Compound  Case  Theory  Remark  Ti Bader charge (ground state) [e]  Bader charge on core-ionised Ti, counting the hole's positive charge [e]  Range of initial-state Ti 2p3/2 core-level shifts among like atoms (max − min) [eV]
clean (100) surface of TiN  surface Ti atom (bonded to 5 N, and to Cl of the adsorbate; 0.1 Å below the adsorbate-free surface's top heavy atom; one of 3 alike) beside the adsorbed product of the step HfCl4 → HfCl3* + Cl*, surface coverage 0.86 nm⁻²  r2SCAN on r2SCAN+rVV10 geometries  the program warned about the relaxation's electronic state; the product may have lower forms  1.78  1.41  0.18